We ran r²SCAN+rVV10 on LiAgTe [F-43m] and found that its modulus of rigidity is 15 GPa and its tensile modulus is 41 GPa.
We ran r²SCAN+rVV10 on In7As5S3 [R3m] and found that its modulus of rigidity is 24 GPa and its tensile modulus is 61 GPa.
We ran r²SCAN+rVV10 on ordered In1.25Ga0.75Te5 [I-4] and found that its modulus of rigidity is 18 GPa and its tensile modulus is 43 GPa.
We ran r2SCAN on KCaMoReO8 [P2/c] and found that its modulus of rigidity is 25 GPa and its tensile modulus is 64 GPa.
We ran r2SCAN on SnGeSi4 [P-3m1] and found that its modulus of rigidity is 55 GPa and its tensile modulus is 133 GPa.
We ran r2SCAN on Y2ScCS2 [P63/mmc] and found that its modulus of rigidity is 72 GPa and its tensile modulus is 176 GPa.
When Li2MgSc4Si8O24 [C2/m] is calculated with r2SCAN, the modulus of rigidity is 57 GPa and the tensile modulus is 139 GPa.
When NiGe [P63/mmc] is calculated with r2SCAN, the modulus of rigidity is 57 GPa and the tensile modulus is 152 GPa.
We ran r2SCAN on calcium iron hydride [Fm-3m] and found that its modulus of rigidity is 49.3 GPa and its tensile modulus is 117 GPa.
When HfBeGe [P-6m2] is calculated with PBEsol, the modulus of rigidity is 114 GPa and the tensile modulus is 272 GPa.
We ran r2SCAN on LiAl4 [Cmmm] and found that its modulus of rigidity is 37 GPa and its tensile modulus is 95 GPa.
When AgGaGeSiP4 [I-4] is calculated with r2SCAN, the modulus of rigidity is 50 GPa and the tensile modulus is 126 GPa.
We ran r2SCAN on NaRhS2 [R-3m] and found that its modulus of rigidity is 40 GPa and its tensile modulus is 102 GPa.
When ScNb4C4N [I4/mmm] is calculated with r2SCAN, the modulus of rigidity is 205 GPa and the tensile modulus is 496 GPa.
We ran r2SCAN on CaPt2AuB [I4mm] and found that its modulus of rigidity is 52 GPa and its tensile modulus is 141 GPa.
When MnCu3 [I4/mmm] is calculated with r2SCAN, the modulus of rigidity is 61 GPa and the tensile modulus is 159 GPa.
We ran r2SCAN on ZnGa5O8 [F-43m] and found that its modulus of rigidity is 71 GPa and its tensile modulus is 189 GPa.
We ran r2SCAN on Mn2PdAl2B2 [Cmmm] and found that its modulus of rigidity is 102 GPa and its tensile modulus is 247 GPa.
We ran r²SCAN+rVV10 on PdPS [Pbcn] and found that its modulus of rigidity is 33 GPa and its tensile modulus is 85 GPa.
When FeZnGa2 [P42/mnm] is calculated with r2SCAN, the modulus of rigidity is 56 GPa and the tensile modulus is 140 GPa.
We ran r2SCAN on LuBi3O6 [R3] and found that its modulus of rigidity is 19 GPa and its tensile modulus is 53 GPa.
We ran r2SCAN on ordered Cd0.5Zn0.5Sb0.5As0.5 [P212121] and found that its modulus of rigidity is 30 GPa and its tensile modulus is 77 GPa.
We ran r2SCAN on Mg4Ni6Ge2O12(AsO4) [Cm] and found that its modulus of rigidity is 59 GPa and its tensile modulus is 160 GPa.
We ran r²SCAN+rVV10 on RbKSi6As6 [Cm] and found that its modulus of rigidity is 20 GPa and its tensile modulus is 49 GPa.